DFT results

transition-state theory on rev-vdW-DF2//r²SCAN+rVV10 gives methoxo(methyl)bis(methylcyclopentadienyl)hafnium adsorbed on methylated amorphous SiO2 (a model of SiOCH), with 2.8 Si-CH3 and 1.4 OH per nm² (1.45 nm² cell) (remark: not checked against measurements; one patch of a glass that a learned potential made; the slab may have a lower form) an Arrhenius parameter E$_{a}$ of molecular desorption at 250 °C of 0.89 eV, a log10 k$_{des}$ (k$_{des}$ in s⁻¹) for desorption of the intact molecule at 150 °C of 9.8 and a log10 k$_{des}$ (k$_{des}$ in s⁻¹) for desorption of the intact molecule at 250 °C of 11.8. transition-state theory on rev-vdW-DF2//r²SCAN+rVV10 predicts that HfCl4 adsorbed on a full inhibitor layer of ethanol (bound by EtOH → C2H5O* + ½ H2; 5.7 per nm²), less one molecule per cell, on bare Ru(0001) (1.57 nm² cell) (remark: not checked against measurements; the inhibitors move aside, over an unknown barrier; with estimated vibrations) has an Arrhenius parameter E$_{a}$ of molecular desorption at 250 °C of 2.07 eV, a log10 k$_{des}$ (k$_{des}$ in s⁻¹) for desorption of the intact molecule at 150 °C of -7.1, a log10 k$_{des}$ (k$_{des}$ in s⁻¹) for desorption of the intact molecule at 250 °C of -2.4 and a log10 k$_{des}$ (k$_{des}$ in s⁻¹) for desorption of the intact molecule at 350 °C of 0.8. transition-state theory on r²SCAN+rVV10 predicts that MoF6 adsorbed on a full inhibitor layer of acetic acid (bound by AcOH + NH2* → C2H3O2* + NH3; 4.3 per nm²), less one molecule per cell, on amorphous Si3N4 with 4.3 NH2 and 4.3 NH per nm² (1.16 nm² cell) (remark: not checked against measurements; one patch of a glass that a learned potential made; the slab has a lower form; with estimated vibrations) has an Arrhenius parameter E$_{a}$ of molecular desorption at 400 °C of 0.87 eV, a log₁₀ of the Arrhenius prefactor for desorption of the intact molecule, in s⁻¹, at 400 °C of 17.2, a log10 k$_{des}$ (k$_{des}$ in s⁻¹) for desorption of the intact molecule at 250 °C of 8.8, a log10 k$_{des}$ (k$_{des}$ in s⁻¹) for desorption of the intact molecule at 400 °C of 10.7 and a log10 k$_{des}$ (k$_{des}$ in s⁻¹) for desorption of the intact molecule at 550 °C of 11.8. transition-state theory on r²SCAN+rVV10 gives tricarbonyl(cycloheptatriene)molybdenum adsorbed on a full inhibitor layer of aniline (bound by aniline + OH* → C6H6N* + H2O; 4.5 per nm²), less one molecule per cell, on amorphous Al$_{2}$O$_{3}$ with 7.2 OH/nm² (surface cell area 1.11 nm²) (remark: not checked against measurements; one patch of a glass that a learned potential made; the slab has a lower form; with estimated vibrations) an Arrhenius parameter E$_{a}$ of molecular desorption at 250 °C of 0.60 eV, a log₁₀ of the Arrhenius prefactor for desorption of the intact molecule, in s⁻¹, at 250 °C of 17.9, a log10 k$_{des}$ (k$_{des}$ in s⁻¹) for desorption of the intact molecule at 150 °C of 10.7, a log10 k$_{des}$ (k$_{des}$ in s⁻¹) for desorption of the intact molecule at 250 °C of 12.1 and a log10 k$_{des}$ (k$_{des}$ in s⁻¹) for desorption of the intact molecule at 350 °C of 13.1. transition-state theory on optB88-vdW//r²SCAN+rVV10 gives bis(ethylbenzene)molybdenum adsorbed on a full inhibitor layer of trimethoxy(propyl)silane (bound by Si(nPr)(OMe)3 → SiC5H13O2* + CH2O* + ½ H2; 2.0 per nm²) on clean W(110) surface (surface cell area 1.48 nm²) (remark: not checked against measurements; the reference layer relaxed to a lower form; with estimated vibrations) an Arrhenius parameter E$_{a}$ of molecular desorption at 250 °C of 0.97 eV, a log10 k$_{des}$ (k$_{des}$ in s⁻¹) for desorption of the intact molecule at 150 °C of 6.9, a log10 k$_{des}$ (k$_{des}$ in s⁻¹) for desorption of the intact molecule at 250 °C of 9.1 and a log10 k$_{des}$ (k$_{des}$ in s⁻¹) for desorption of the intact molecule at 350 °C of 10.6.